First-principles data

Al$_{3}$In$_{3}$P$_{2}$As$_{3}$Sb (Pmm2, #25) by LAK (remark: doubtful: it includes the strain energy of another functional's geometry) => alloy formation enthalpy from the Pmm2 parent compounds In$_{6}$P$_{2}$As$_{3}$Sb and Al$_{6}$P$_{2}$As$_{3}$Sb 25.10 meV per atom